Calculated properties

HSE06 predicts that K substituting for Ga in beta-gallium oxide (charge +2, spin 2, on the Ga site with 4 O at a mean 1.84 Å, about C1 symmetry, nucleus: K with 5 O at 2.23 to 3.12 Å, part of the defect, 2.23 Å from the atom with the most spin) (remark: a lower, rearranged state exists; the ground state is unsure; the isotropic part lacks core polarization) has a Fermi contact hyperfine coupling of ³⁹K of 12.4 MHz and an anisotropic ³⁹K hyperfine constant b (A∥ = a + 2b) of -1.32 MHz.